* C15 CaAl₂: DFT-PBE bulk modulus 56 GPa; vs experiment: bulk modulus 47 GPa
* tetragonal NbCuCo₂ (P4/mmm): SevenNet-0 (machine-learned potential) (remark: doubtful: it relaxed to a cell whose proportions differ from the given one's by over 8%; without LO-TO splitting) top optical phonon 217 cm-1